Computed values

Crystal & Space group & System & Functional & Work function [eV] \\
\hline
CaCu2GaGe & Imm2 & (010) surface, 12.2 Å film & optB88-vdW & 3.89 \\